DFT results

reaction Si2H6* → SiH3SiH2* + H* on Si-terminated PtSi(011) (axes b < a < c) precovered with 3.8 CH2CHCH2 per nm², slab cell with a surface area of 1.58 nm² | rev-vdW-DF2 (remark: this method missed its lab check on clean surfaces' barriers; the saddle has no imaginary mode on a rigid slab; the barrier may be too low, as DFT didn't follow the whole path) | E$_{a}$ from the adsorbed reactant: 0.58 eV | reverse barrier referenced to the products adsorbed separately: 1.15 eV | E$_{a}$,app (from the gas-phase reactant): 0.20 eV